Calculated properties

1. a-InGaZnO4 cooled at a rate of 3 × 10¹² K/s, O atom (neighbours Ga at 1.87 Å (which has 4 O), Zn at 1.98 Å (4 O), In at 2.14 Å (5 O), Ga at 2.20 Å (5 O); 2.88 Å from the defect) at an O vacancy holding one H (charge 0; as H on metal; the missing O was bonded to 3 In; nearest metals In at 2.1 Å, In at 2.1 Å, In at 2.2 Å, Zn at 2.9 Å and Ga at 3.5 Å): DFT-r2SCAN (remark: not checked against measurements; a learned potential made the glass; it may ionize in a larger cell; this form is never the stable one in HSE06) isotropic hyperfine interaction constant of the ¹⁷O nucleus -40.4 MHz, ¹⁷O hyperfine principal value (smallest in magnitude) -34.8 MHz, intermediate-magnitude principal component of the oxygen-17 hyperfine interaction -34.9 MHz, largest-magnitude principal value of the ¹⁷O hyperfine tensor -51.5 MHz